Calculated properties

DFT-r2SCAN predicts that PdBF7 (space group No. 13) has a theoretical density of 3.35 g/cm^3, an E_compound − E_competing phases of 98 meV atom⁻¹, a cohesive energy of 3.82 eV atom⁻¹ and a Fermi-level density of states of 0.31 per eV per atom. r²SCAN+U gives KTiF3 (space group C2/m) a theoretical density of 3.23 g/cm^3 and an E_compound − E_competing phases of 36 meV atom⁻¹. r²SCAN+rVV10 gives Rb3Sb7 (space group R3m) a theoretical density of 4.00 g/cm^3, an E_compound − E_competing phases of 108 meV atom⁻¹ and a cohesive energy of 2.46 eV atom⁻¹. DFT-r2SCAN predicts that Ag2LiO2 (space group No. 10) has a theoretical density of 5.08 g/cm^3, an E_compound − E_competing phases of 123 meV atom⁻¹ and a cohesive energy of 3.23 eV atom⁻¹. DFT-r2SCAN gives Pd2ScLi2As2 (space group No. 166) a theoretical density of 6.21 g/cm^3, a cohesive energy of 3.87 eV atom⁻¹ and a Fermi-level density of states of 0.27 per eV per atom. r²SCAN+U gives TiCuBi2O6 (space group No. 14) a theoretical density of 8.50 g/cm^3 and an E_compound − E_competing phases of 69 meV atom⁻¹. r²SCAN+rVV10 gives Na7Sb6S13 (space group No. 148) a theoretical density of 3.72 g/cm^3, an E_compound − E_competing phases of 28 meV atom⁻¹, a cohesive energy of 3.29 eV atom⁻¹ and a Fermi-level density of states of 0.33 per eV per atom. DFT-r2SCAN predicts that CsBrO4 (space group No. 141) has a theoretical density of 3.79 g/cm^3, an E_compound − E_competing phases of 256 meV atom⁻¹ and a cohesive energy of 2.67 eV atom⁻¹. DFT-r2SCAN predicts that PtRb2Te2 (space group No. 71) has a theoretical density of 5.83 g/cm^3, an E_compound − E_competing phases of -50 meV atom⁻¹ and a cohesive energy of 3.31 eV atom⁻¹. DFT-PBE predicts that AgKTe (space group No. 194) has a theoretical density of 4.58 g/cm^3, an E_compound − E_competing phases of -57 meV atom⁻¹ and a cohesive energy of 2.60 eV atom⁻¹. r²SCAN+rVV10 predicts that Cu2Na3SiP3 (space group No. 59) has a theoretical density of 3.39 g/cm^3, an E_compound − E_competing phases of 53 meV atom⁻¹, a cohesive energy of 3.39 eV atom⁻¹ and a Fermi-level density of states of 0.11 per eV per atom. DFT-PBE gives NbRbF6 (space group No. 131) a theoretical density of 1.57 g/cm^3, an E_compound − E_competing phases of 46 meV atom⁻¹ and a cohesive energy of 4.98 eV atom⁻¹. DFT-PBE gives TaB (space group No. 62) a theoretical density of 14.00 g/cm^3, an E_compound − E_competing phases of 4 meV atom⁻¹, a cohesive energy of 8.01 eV atom⁻¹ and a Fermi-level density of states of 0.20 per eV per atom. In the lab, TaB (Cmcm) shows a density of 14 g/cm³ (ceramic, bulk density). r²SCAN+U predicts that CoZrAs2O6 (space group I-42d) has a theoretical density of 4.02 g/cm^3 and an E_compound − E_competing phases of 62 meV atom⁻¹. DFT-r2SCAN gives AgAsSe2 (space group No. 55) a theoretical density of 5.94 g/cm^3, an E_compound − E_competing phases of 69 meV atom⁻¹, a cohesive energy of 2.78 eV atom⁻¹ and a Fermi-level density of states of 0.11 per eV per atom. r²SCAN+rVV10 gives BiYO2Br2 (space group No. 99) a theoretical density of 6.64 g/cm^3 and an E_compound − E_competing phases of 4 meV atom⁻¹. DFT-r2SCAN predicts that AlPtSc (space group No. 187) has a theoretical density of 8.37 g/cm^3, an E_compound − E_competing phases of 188 meV atom⁻¹, a cohesive energy of 5.48 eV atom⁻¹ and a Fermi-level density of states of 0.60 per eV per atom. r²SCAN+rVV10 gives CuBiSeCl2 (space group No. 36) a theoretical density of 6.09 g/cm^3 and a cohesive energy of 3.15 eV atom⁻¹. DFT-PBE predicts that ZrNiH (space group Cmcm) has a theoretical density of 7.20 g/cm^3, an E_compound − E_competing phases of 69 meV atom⁻¹, a cohesive energy of 4.86 eV atom⁻¹ and a Fermi-level density of states of 0.51 per eV per atom. DFT-r2SCAN predicts that ZnRhZrLu (space group No. 129) has a theoretical density of 9.42 g/cm^3, an E_compound − E_competing phases of 69 meV atom⁻¹, a cohesive energy of 4.83 eV atom⁻¹ and a Fermi-level density of states of 0.48 per eV per atom. DFT-r2SCAN gives ScCu3Se3 (space group No. 148) a theoretical density of 6.07 g/cm^3, an E_compound − E_competing phases of 24 meV atom⁻¹ and a cohesive energy of 4.11 eV atom⁻¹. In experiments on ScCu3Se3 (trigonal, Cu2Gd2/3Se2 type), the density is 6.34 g/cm³ (X-ray). DFT-r2SCAN predicts that PdIrEu2 (space group No. 225) has a theoretical density of 11.38 g/cm^3, an E_compound − E_competing phases of 128 meV atom⁻¹, a cohesive energy of 4.38 eV atom⁻¹ and a Fermi-level density of states of 1.87 per eV per atom. DFT-PBE predicts that ThURh6 (space group Fm-3m) has a theoretical density of 13.41 g/cm^3, an E_compound − E_competing phases of 5 meV atom⁻¹, a cohesive energy of 6.54 eV atom⁻¹ and a Fermi-level density of states of 1.05 per eV per atom. DFT-r2SCAN predicts that LiMgPt2 (space group P4/mmm) (no spin) has a theoretical density of 12.08 g/cm^3, a cohesive energy of 4.40 eV atom⁻¹ and a Fermi-level density of states of 0.28 per eV per atom.